Simulation summary

1. diamond cubic Si, As at a substitutional site paired with Zn at a substitutional site, charge +1, spin 1, about C3v symmetry: DD-PBE0 on HSE06 geometries (remark: the ground state is unsure; probably depends on the cell's size) net spin on all the As atoms 0.01 electrons, net spin on all the Si atoms 1.80 electrons, net spin on all the Zn atoms 0.19 electrons
2. zinc-blende AsGa, P substituting for Ga, charge +1, spin 1/2, about C3v symmetry: r²SCAN on HSE06 geometries net spin on all the As atoms 0.73 electrons, net spin on all the Ga atoms 0.17 electrons, net spin on all the P atoms 0.10 electrons
3. quartz (O2Si) (P3221), As substituting for Si paired with a vacancy on the Si sublattice, charge 0, spin 1/2, about C1 symmetry: r²SCAN on HSE06 geometries net spin on all the As atoms 0.00 electrons, net spin on all the O atoms 0.99 electrons, net spin on all the Si atoms 0.01 electrons
4. 4H-SiC (P63mc), As on Si's site next to O on C's site, 4H polytype, charge +2, spin 1/2, on the hexagonal site of C and the quasi-cubic site of Si, about Cs symmetry: DFT-HSE06 net spin on all the As atoms 0.47 electrons, net spin on all the C atoms 0.30 electrons, net spin on all the O atoms 0.11 electrons, net spin on all the Si atoms 0.12 electrons
5. hexagonal GaN, As substituting for N paired with a vacancy on the Ga sublattice, charge -2, spin 1/2, about Cs symmetry: DD-PBE0 on HSE06 geometries net spin on all the As atoms 0.34 electrons, net spin on all the Ga atoms 0.16 electrons, net spin on all the N atoms 0.50 electrons